Simulation summary

Q: What does PBEsol give for a dilute Al solute in Ta2Mo2C3 [C2/m]?
A: The solution energy of Al is 0.72 eV, the Al solution enthalpy at saturation is 1.21 eV and the relaxation volume of the Al solute is -3.2 Å³.

Task: estimate the r2SCAN result for a dilute Al impurity in monoclinic cobalt nickel silicide (CoNi₃Si₄) [Pm].
Answer: solution energy of Al -0.24 eV, Al solution enthalpy at saturation 0.51 eV and relaxation volume of the Al solute 1.8 Å³

Q: What does r2SCAN give for a dilute Al impurity in rhombohedral zirconium carbide (Zr₅C₄) [R3̄m]?
A: The solution energy of Al is 0.81 eV, the Al solution enthalpy at saturation is 1.71 eV and the relaxation volume of the Al solute is -5.5 Å³.

Task: estimate the r2SCAN result for a dilute Al impurity in tetragonal manganese cobalt germanide (MnCo₄Ge₆) [I4̄2m].
Answer: solution energy of Al -0.64 eV, Al solution enthalpy at saturation 0.23 eV and relaxation volume of the Al solute -0.6 Å³

Q: What does r2SCAN give for a dilute Al impurity in cubic B₃Co₁₀Ge [Fm3̄m]?
A: The solution energy of Al is -1.07 eV, the Al solution enthalpy at saturation is 0.00 eV and the relaxation volume of the Al solute is 0.8 Å³.

Task: estimate the r2SCAN result for a dilute Al solute in V8C7 [P4332].
Answer: solution energy of Al 0.68 eV, Al solution enthalpy at saturation 1.07 eV and relaxation volume of the Al solute 0.9 Å³

Q: What does r2SCAN give for a dilute Al solute in CoRu [Pmma]?
A: The solution energy of Al is -1.10 eV, the Al solution enthalpy at saturation is 0.32 eV and the relaxation volume of the Al solute is 0.0 Å³.

Q: What does r2SCAN give for a dilute Al impurity in monoclinic scandium hafnium nitride (ScHf₅N₅) [C2/m]?
A: The solution energy of Al is 1.92 eV, the Al solution enthalpy at saturation is 2.60 eV and the relaxation volume of the Al solute is -5.0 Å³.

Task: estimate the r2SCAN result for a dilute Al impurity in FeB-type HfSi.
Answer: solution energy of Al -0.27 eV, Al solution enthalpy at saturation 0.11 eV and relaxation volume of the Al solute 3.9 Å³

Q: What does r2SCAN give for a dilute Al impurity in rhombohedral platinum germanide (PtGe₆₄) [R3̄m]?
A: The solution energy of Al is -0.30 eV, the Al solution enthalpy at saturation is 0.90 eV and the relaxation volume of the Al solute is 1.4 Å³.

Task: estimate the r2SCAN result for a dilute Al impurity in hexagonal tantalum gallium nitride (Ta₂GaN) [P6₃/mmc].
Answer: solution energy of Al -0.27 eV, Al solution enthalpy at saturation 0.82 eV and relaxation volume of the Al solute 0.2 Å³

Task: estimate the r2SCAN result for a dilute Al impurity in B2 FeSi.
Answer: solution energy of Al -1.07 eV, Al solution enthalpy at saturation -0.28 eV and relaxation volume of the Al solute 1.0 Å³